formula & system & functional & remark & result \\
\hline
Pca2_1 ZrO$_2$ (100) slab in vacuum (6 cation layers) & clean slab at -3% equibiaxial strain, polar axis along [001] & r²SCAN+rVV10 & not checked against measurements & mean QTAIM charge of the cations in cation plane 1 from the surface (top and bottom averaged) 2.59 e; mean QTAIM charge of the cations in cation plane 2 from the surface (top and bottom averaged) 2.66 e; mean QTAIM charge of the cations in cation plane 3 from the surface (top and bottom averaged) 2.67 e \\
Pca2_1 Hf$_{0.5}$Zr$_{0.5}$O$_2$ (100) slab in vacuum (3 cation layers) & c-axis bulk polarization, alternating hafnium and zirconium planes, uncovered surfaces, face polarity assigned as cut & r²SCAN+rVV10 & not checked against measurements; the film left that phase as it relaxed, and what it became depends on the search & cation Bader charge averaged over cation layer 1 (layer 1 at the positive polar face) 2.59 e; cation Bader charge averaged over cation layer 2 (layer 1 at the positive polar face) 2.65 e; cation Bader charge averaged over cation layer 3 (layer 1 at the positive polar face) 2.59 e \\
substrate-free HfO$_2$ film 16 cation layers thick, cut parallel to the (011) plane of the monoclinic P21/c crystal & pristine surface & r²SCAN+rVV10 & not checked against measurements & mean QTAIM charge of the cations in cation plane 1 from the surface (top and bottom averaged) 2.58 e; mean QTAIM charge of the cations in cation plane 2 from the surface (top and bottom averaged) 2.64 e; mean QTAIM charge of the cations in cation plane 3 from the surface (top and bottom averaged) 2.65 e; mean QTAIM charge of the cations in cation plane 4 from the surface (top and bottom averaged) 2.65 e; mean QTAIM charge of the cations in cation plane 5 from the surface (top and bottom averaged) 2.65 e; mean QTAIM charge of the cations in cation plane 6 from the surface (top and bottom averaged) 2.65 e \\